Computed values

## AlMe3 adsorbed on zinc-blende ZnS(110), with one H2S for each top Zn, a third of them split into SH and H, intact molecule, surface coverage 0.82 nm^-2
r2SCAN+rVV10 results
remark: not checked against measurements; counts from the monomer, though the vapour can be largely dimers
adsorption energy (negative if bound): -0.96 eV

## SrTiO3 with the perovskite structure, (111) film at +3% biaxial strain, space group Cc, pseudocubic axes a ≤ b ≤ c, single domain at 0 K and fixed strain
DFT-PBEsol results
remark: the same calculation in r2SCAN+rVV10 missed its lab check; the cell is polar, so this may be a frozen ferroelectric's response; r2SCAN+rVV10 missed a lab check of how strain shifts anatase's soft mode; omits the quantum motion that keeps real SrTiO3 non-polar
polarization induced by 1 MV/cm (normal to the film, in the softer sense): 5.58 μC/cm²
energy density stored at 1 MV/cm (normal to the film, in the softer sense): 2.86 J/cm³

## (100) slab in vacuum with 8 cation layers cleaved from bulk rock-salt MgO (space group Fm-3m), 2×2 slab, coverage of 4 H2O per 35 Å² on each face
PBEsol on r2SCAN+rVV10 geometries results
remark: not checked against measurements
energy relative to the bulk rock salt (Fm-3m) phase and free H2O at 0 K: -74.5 meV per cation

## N(CH3)2 transfer from adsorbed Al(N(CH3)2)2F to the Al-terminated Al3Ti(110) surface to leave adsorbed Al(N(CH3)2)F
r2SCAN+rVV10//rev-vdW-DF2 results
remark: this method puts whole depositions too far uphill
reaction energy (each species adsorbed separately): 0.20 eV

## (001)-oriented freestanding β-Ga2O3 (C2/m) film 6 cation layers thick, hkl for a 12.2 × 3.0 × 5.8 Å cell, 2×1 in-plane cell, +2 NH3 per face per 37 Å²
r2SCAN+rVV10 results
remark: not checked against measurements; sensitive to the arrangement of H
effective coordination number in cation layer 1 (counted from the face with the higher vacuum level): 4.9
effective coordination number in cation layer 2 (counted from the face with the higher vacuum level): 4.9
effective coordination number in cation layer 3 (counted from the face with the higher vacuum level): 4.9
effective coordination number in cation layer 4 (counted from the face with the higher vacuum level): 4.9
effective coordination number in cation layer 5 (counted from the face with the higher vacuum level): 4.9
effective coordination number in cation layer 6 (counted from the face with the higher vacuum level): 4.9

## Pca2_1 HfO2 (010) slab in vacuum (2 cation layers), polarization along c, fluorine substituted for oxygen 2:1 on both surfaces, 2 O replaced per surface per 26 Å² cell
r2SCAN+rVV10 results
remark: not checked against measurements; the film left that phase as it relaxed, and what it became depends on the search
spacing between cation layers 1 and 2 (counted from the surface, mean of both faces): 2.803 Å

## (101) face of α-cristobalite (SiO2) bearing 4.9 OCH3 groups per square nanometer, reaction OMe* + BuSH → SBu* + MeOH (BuSH = butanethiol), in-plane cell area 1.63 nm², pressure of the gas 10 Pa
transition-state theory on HSE06-D3(BJ)//r2SCAN+rVV10 results
remark: r2SCAN+rVV10 missed its lab check on sticking probabilities
log10 of the net rate per site in s⁻¹, ignoring competing reactions (150 °C): -19.9
log10 of the net rate per site in s⁻¹, ignoring competing reactions (250 °C): -16.4
log10 of the net rate per site in s⁻¹, ignoring competing reactions (350 °C): -14.0
log10 of the net rate per site in s⁻¹, ignoring competing reactions (450 °C): -12.3

## baddeleyite (zirconium(IV) oxide), magnesium substitutional on zirconium neighboring a missing oxygen atom, lowest formation energy configuration for each q
hybrid DFT (HSE06) results
remark: the supercell may bias an open shell's anisotropy; a doubtful electronic state; not checked against measurements
transition level above the valence band top at a hydrostatic volume change of -1.5% (0/-1): 4.372 eV
transition level above the valence band top at a hydrostatic volume change of +1.5% (0/-1): 4.358 eV
transition level above the valence band top at -2% biaxial strain in the (001) plane (0/-1): 4.529 eV
transition level above the valence band top at +2% biaxial strain in the (001) plane (0/-1): 4.269 eV
transition level above the valence band top at -1% strain under uniaxial stress along [100] (0/-1): 4.386 eV
transition level above the valence band top at +1% strain under uniaxial stress along [100] (0/-1): 4.331 eV

## gaseous CBr, name: bromomethylidyne radical
r2SCAN-D4//ωB97X-D3(BJ) results
adiabatic ionization energy: 8.93 eV

## low-k organosilicate glass (SiCOH) with a 1:3 CH3:Si ratio (Si30C10O55H30 supercell), reaction Si-CH3 + H2O → Si-OH + CH4 of one molecule with one Si-CH3 bond, single site chosen for a low-energy transition state: bond length 1.83 Å, Si under attack with 3 O and 1 C neighbors, departing C with 3 H and 1 Si neighbors and angles to the bond of 109°, 111° and 113°
r2SCAN on r2SCAN+rVV10 geometries results
remark: the same calculation in r2SCAN+rVV10 missed its lab check on reaction energies; the glass is a bond-switching model
reaction energy (from the free gas and the empty glass, with the by-product removed to the gas, negative if favourable): -1.33 eV

## Hf-substituted perovskite BaTiO3 (1 Hf on Ti sites per 8 formula units), SG R3m, relaxed to stress = 0, apc ≤ bpc ≤ cpc, 1 domain, 0 K, const. strain
r2SCAN+rVV10 with PBEsol's Born charges and ε∞ results
remark: this method missed its lab check; the cell is polar, so this may be a frozen ferroelectric's response
lowest principal static permittivity: 29.0
middle principal static permittivity: 46.5
highest principal static permittivity: 46.5

## freestanding (111)-oriented nonpolar Pbcn Hf0.5Zr0.5O2 thin film with a thickness of 2 cation layers, indices based on a 4.9 × 5.7 × 5.2 Å unit cell, layered Hf/Zr ordering, bare surfaces
r2SCAN+rVV10 results
remark: not checked against measurements
energy of the crystal that it was cut from relative to the bulk monoclinic (P21/c) phase: 131.9 meV per cation